Simulation summary

Crystal	Space group	Functional	Result
Mg3Zn2Te5	I-4m2	r2SCAN+D3(BJ)	lowest optical phonon at the zone centre (negative if imaginary) 34.74 cm⁻¹; mean electronic relative permittivity 5.972; long-wavelength refractive index (mean over directions) 2.444; birefringence (extraordinary less ordinary index) -0.036
orthorhombic Ir4Ni	No. 71	HSE06 hybrid DFT	lowest optical phonon at the zone centre (negative if imaginary) 109.7 cm⁻¹